Calculations on an orthorhombic calcium metagermanate perovskite(011) slab with DFT-r2SCAN yield a specific surface energy of 1.23 J/m^2.
Calculations on a Cu$_{2}$ZnIn$_{2}$S$_{5}$(501) slab (space group #20) with r2SCAN+rVV10 yield a specific surface energy of 0.70 J/m^2.
Calculations on an ordered Mg$_{0.2}$Zn$_{0.8}$Te(100) slab (space group #82) with DFT-r2SCAN yield a specific surface energy of 0.40 J/m^2.
Calculations on the (110) surface of Cu8Au (space group I4/mmm) with DFT-r2SCAN yield a specific surface energy of 1.54 J/m^2.
With DFT-r2SCAN, we obtain for the (110) surface of TbNb2Al4 (space group I4/mmm) a specific surface energy of 1.81 J/m^2.
With DFT-r2SCAN, we obtain for a Ti$_{3}$RhC$_{2}$(10$\bar{1}$0) slab (space group #194) a specific surface energy of 2.14 J/m^2.
With DFT-r2SCAN, we obtain for the (001) surface of Er3Cu4Ge4 (space group Immm) a specific surface energy of 1.62 J/m^2.
Calculations on a CeCoSi(001) slab (space group #129) with DFT-r2SCAN yield a specific surface energy of 0.54 J/m^2.
Calculations on a V$_{6}$ReGa(210) slab (space group #200) with DFT-r2SCAN yield a specific surface energy of 2.86 J/m^2.
Calculations on the (001) surface of TmMoO4 (space group P-1) with DFT-r2SCAN (remark: perhaps lowered by a distortion) yield a specific surface energy of 1.44 J/m^2.
With r2SCAN+U, we obtain for a BiMnVO$_{5}$(10$\bar{2}$) slab (space group #2) a specific surface energy of 0.58 J/m^2.
With DFT-r2SCAN, we obtain for an ordered Ga$_{0.75}$Al$_{0.25}$Sb(211) slab (space group #121) a specific surface energy of 0.64 J/m^2.